Simulation summary

optB88-vdW run on TaLaCa2O6 (#148) (remark: doubtful: it includes the strain energy of another functional's geometry) finished: heat of formation = -3.49 eV atom⁻¹
PET-OMat-S (machine-learned potential) run on CdIn2GeSbAs3 (Cm) finished: heat of formation = -0.11 eV atom⁻¹